| compound | case | method | remark | smallest eigenvalue of the on-site force-constant matrix of Zn [eV/Å²] | middle eigenvalue of the on-site force-constant matrix of Zn [eV/Å²] | on-site force constant of Zn along the stiffest direction [eV/Å²] |
|---|---|---|---|---|---|---|
| α-Ga2O3 | Zn_Ga, +1 charge state with 2 unpaired e⁻ | r2SCAN | sensitive to a small gap between the defect's levels | 11.4 | 14.6 | 14.6 |